Crystal; Case; Functional; Remark; IR band intensity per simulation cell (sum over both field directions parallel to the surface) [km/mol]
amorphous SiO2 with 4.1 OH/nm²; band of the umbrella of CH3 bonded to O (3 modes per cell) at the reacting site after the step O-H* + Si(nPr)(OMe)3 → O-Si(OMe)3* + C3H8, 1.5 nm² cell; DFT-PBEsol; "not checked against measurements; one small patch, and a learned potential made the glass; the product may have lower forms; rough, from few k-points"; 14